Simulation summary

| Compound | Space group | Theory | Result |
|---|---|---|---|
| K3Mn2F7 | I4/mmm | r2SCAN + spin-orbit coupling | MAE density 0.032 MJ/m³; magnetocrystalline anisotropy (MCA) 0.019 meV per magnetic atom |
| Rb3ThPu2Se6 | C2/m | r2SCAN+rVV10 | worst-axis resistivity scaling figure of merit ρ$_{0}$ × λ 922 ×10⁻¹⁶ Ω m²; spin polarization of the current 100 % |
| cubic Pt$_{2}$NiAl | Fm$\bar{3}$m, no. 225 | DFT (r2SCAN) | PDOS(E$_{F}$) of platinum 5d orbitals per eV per atom of Pt 0.48; PDOS(E$_{F}$) of nickel 3d orbitals per eV per atom of Ni 1.37; PDOS(E$_{F}$) of aluminum 3p orbitals per eV per atom of Al 0.31 |
| orthorhombic KNaY$_{2}$F$_{8}$ | Pmmm, no. 47 | DFT (r2SCAN) | electron band mass 0.71 m_0 |
| Ca2Cu(Te2O4F2)(TeO3)2 | P-1 | r2SCAN+U | EFG tensor eigenvalue V$_{zz}$ for Ca 1.81 ×10²¹ V/m²; quadrupole asymmetry parameter for calcium 0.66; unsigned quadrupole coupling constant (QCC) of Ca 1.79 MHz; frequency of the uppermost Ca NQR line 0.365 MHz; EFG tensor eigenvalue V$_{zz}$ for Cu -8.60 ×10²¹ V/m²; quadrupole asymmetry parameter for copper 0.13 |
| triclinic C$_{11}$H$_{9}$N$_{5}$S | P$\bar{1}$, no. 2 | r2SCAN+rVV10 | bulk modulus divided by modulus of rigidity 2.11; longitudinal wave velocity 4.06 km s⁻¹; transverse elastic wave velocity v$_{t}$ 2.19 km s⁻¹; average sound velocity 2.44 km s⁻¹; T$_{Debye}$ 331 K; κ$_{L}$,min 0.97 W m-1 K-1 |
| rhombohedral Sn$_{4}$BiSb$_{2}$ | R$\bar{3}$m, no. 166 | r2SCAN+rVV10 | plasma energy 5.92 eV; root-mean-square Fermi velocity 11.1 ×10⁵ m/s; ρλ 16.6 ×10⁻¹⁶ Ω m²; smallest intraband plasma frequency 4.80 eV; largest intraband plasma frequency 6.40 eV; ρλ along the most favorable axis 14.5 ×10⁻¹⁶ Ω m² |
| tetragonal Fe$_{2}$NiGa | I4/mmm, no. 139 | DFT (r2SCAN) | unscreened plasma energy of the conduction electrons 6.11 eV; lowest bare plasma energy over all polarisations 6.00 eV; lowest plasmon excitation energy 17.85 eV; plasmonic quality factor −ε$_{1}$/ε$_{2}$ at 633 nm 0.39; solar energy absorption of an opaque layer 36 %; visible transmittance T$_{vis}$ at a film thickness of 10 nm 28 % |